Cu2SnTe3 (Imm2), (0 1 0)-oriented surface, 12.9 Å film by HSE06 (remark: doubtful) -> calculated bandgap 0.28 eV
GeS6SnZn2 (R3) by r2SCAN+D3(BJ) -> mean atomic volume 20.0 Å^3/atom
CrMoN4W2 (P-6m2), C_i⁰ defect, 32-atom cell, from the pure elements by AM05 (remark: doubtful: it includes the strain energy of another functional's geometry) -> formation energy E_f 3.96 eV
Fe3Al2Si3 (P-1), S substituting for Si (11-fold site), 1 in 12 by PET-OMat-S (machine-learned potential) -> substitution energy 1.30 eV
AgSn2As3 (Cc), C substituting for As (site 1 of 3), 1 in 18 by r2SCAN -> cell parameter a 7.342 Å, b 12.76 Å, lattice constant c 7.257 Å, avg. dopant–NN distance (4 neighbors) 2.201 Å, volumetric strain based on volume per atom -3.349 %
CuLaPdSn2 (P21/m), (0 1 0)-oriented surface, 8.9 Å film by r2SCAN -> near-Fermi-level density of states (DOS, window half-width ≈ 0.2 eV) 0.597 states/eV per atom
Ga3La2Rh4Zn (P-4m2), V_Rh⁰ defect (site 2 of 3), 30-atom cell by PBEsol -> near-Fermi-level density of states (DOS, window half-width ≈ 0.4 eV) 0.563 states/eV per atom
rock-salt strontium polonide, (0 0 1)-oriented surface, 10.1 Å film by PBEsol+SOC (remark: doubtful: it includes the strain energy of another functional's geometry) -> surface formation energy 0.31 J/m^2
Co10IrNi3 (P3m1), Cu_Ni defect (site 1 of 3), 11.1% Cu by PBEsol -> near-Fermi-level density of states (DOS, window half-width ≈ 0.4 eV) 1.067 states/eV per atom, degree of spin polarisation around EF -46.08 %, M_tot per cell 53.9 Bohr magnetons, largest on-site spin moment 1.755 Bohr magnetons
F3InTl (I4/mmm), (1 0 0)-oriented surface, 4.3 Å film by r2SCAN -> surface formation energy 0.27 J/m^2
ZrSc2Pt3Zn3 (Amm2) by HSE06 -> calculated bandgap 0.00 eV
MgPdCuO4 (Imma) by SCAN+rVV10 -> largest on-site spin moment 0.672 Bohr magnetons
BrCsF (I4/mmm) by HSE06 -> cell parameter a 4.355 Å, lattice constant c 20.08 Å, crystal density 4.045 g/cm³, average nearest-neighbor distance 2.595 Å, average distance between Cs and its 5 nearest neighbours 3.058 Å
MoRh5V4 (P4/mmm), Ti_V defect (site 1 of 2), 25% Ti by r2SCAN -> cell parameter a 2.749 Å, lattice constant c 18.35 Å, avg. dopant–NN distance (12 neighbors) 2.719 Å, volumetric strain based on volume per atom 1.855 %
Au4Bi2Ge (P21/m), (0 1 0)-oriented surface, 9.2 Å film by r2SCAN -> workfunction 4.64 eV
CoPt2Rh (R-3m), (11-20)-oriented surface, 9.4 Å film by PBEsol -> workfunction 4.97 eV
Al6Sr5 (P-6m2), Hf_Sr defect (14-fold site), 1 in 20 by OFR2 (remark: doubtful: it includes the strain energy of another functional's geometry) -> substitution energy 0.82 eV
Ag2GeMgSe4 (I-4), Zn_Ag defect (site 2 of 2), 1 in 8 by r2SCAN -> cell parameter a 5.971 Å, lattice constant c 11.56 Å, avg. dopant–NN distance (4 neighbors) 2.495 Å, volumetric strain based on volume per atom -0.272 %
H2HgNCl (Pmma) by SevenNet-0+D3(BJ) (machine-learned potential) -> mean atomic volume 15.4 Å^3/atom
Au2CoSc3 (P4/mmm), Zn_Au defect, 25% Zn by WC (remark: doubtful) -> M_tot per cell 0.865 Bohr magnetons
Co8Ti (I4/mmm), (1 0 0)-oriented surface, 11.2 Å film by r2SCAN (remark: doubtful) -> near-Fermi-level density of states (DOS, window half-width ≈ 0.2 eV) 0.822 states/eV per atom, degree of spin polarisation around EF -70.37 %, largest on-site spin moment 2.004 Bohr magnetons
Ga3AlPSb3 (Pmm2), neutral Sb-on-Al antisite, 32-atom cell by PBEsol -> average outward relaxation of the first-neighbor shell around the defect 0.208 Å, maximum atomic displacement in the host lattice 0.445 Å
CaRh4Sn2Y (P-6m2) by PBEsol -> bulk modulus B0 91 GPa
SbSc5Se5 (C2/m) by PBEsol -> calculated bandgap 0.00 eV